Simulation summary

Task: estimate the optB88-vdW result for BiAgO2 in R-3m.
Answer: shear modulus (Hill average) 18.31 GPa, Young's modulus (Hill average) 51.23 GPa, elastic constant C11 109.8 GPa, elastic constant C12 52.48 GPa and elastic constant C13 72.06 GPa

Task: estimate the GGA-PBEsol result for ordered Cd0.5Zn0.5O in P3m1 (biaxially strained by -0.75% in the (10-10) plane).
Answer: lattice constant c 5.595 Å, density 6.279 g/cm³, mean distance to the nearest neighbour 2.013 Å, shortest distance from O to its first shell of neighbours 1.936 Å, longest distance from O to its first shell of neighbours 2.193 Å and strain normal to the (10-10) plane 1.022 %

Task: estimate the r²SCAN result for ordered Cd0.25Zn0.75Se0.5Te0.5 in Pm (at 0.5 gigapascals).
Answer: electron effective mass 0.11 electron masses

Task: estimate the r²SCAN result for TiSi4C5 in I-4m2.
Answer: volume 10.9 Å³ per atom